First-principles data

Q: What does DFT (PBE) give for Sn$_{4}$GeC$_{3}$ in P$\bar{4}$3m, no. 215?
A: The formation enthalpy is 0.78 eV atom⁻¹.